DFT results

r2SCAN+D3(BJ)-ATM run on Fr2HCl (space group R-3m), neutral Fr interstitial, 28-atom cell, from the pure elements (remark: doubtful: it includes the strain energy of another functional's geometry) finished: defect formation enthalpy ΔHf = 2.17 eV
r2SCAN+SOC run on Ba7 Bi1 O2 Sb2 (space group I4/mmm), neutral Ba vacancy (V_Ba) (site 2 of 3), 24-atom cell, chemical potentials of the pure elements (remark: doubtful: it includes the strain energy of another functional's geometry) finished: defect formation enthalpy ΔHf = 1.36 eV
DFT (PBEsol) run on As1 La4 Te7 (space group P-4m2), neutral Te vacancy (V_Te) (site 3 of 5), 24-atom cell, chemical potentials of the pure elements (remark: doubtful) finished: defect formation enthalpy ΔHf = 0.38 eV
DFT (r2SCAN) run on La2NiCdSb4 (space group P-4m2), neutral Ni-on-Sb antisite (site 2 of 3), 32-atom cell, from the pure elements finished: defect formation enthalpy ΔHf = 1.64 eV
BLYP run on Ga3 Rh4 Sn1 Sr2 (space group P-4m2), neutral Sn-on-Ga antisite (Sn_Ga) (4-fold site), 30-atom cell, chemical potentials of the pure elements (remark: doubtful: it includes the strain energy of another functional's geometry) finished: defect formation enthalpy ΔHf = 0.82 eV
DFT-LDA run on Al8 Fe4 Sc1 (space group I4/mmm), neutral Al vacancy (V_Al) (14-fold site), 26-atom cell, chemical potentials of the pure elements (remark: doubtful: it includes the strain energy of another functional's geometry) finished: defect formation enthalpy ΔHf = 2.78 eV
DFT (PBEsol) run on Cd2HgZnSe4 (space group P-4m2), neutral Zn vacancy, 32-atom cell, from the pure elements finished: defect formation enthalpy ΔHf = 3.04 eV
MACE-MPA-0 (machine-learned potential) run on Au1 N1 Ti3 (space group Pm-3m), neutral N vacancy (V_N), 35-atom cell, chemical potentials of the pure elements finished: defect formation enthalpy ΔHf = 4.31 eV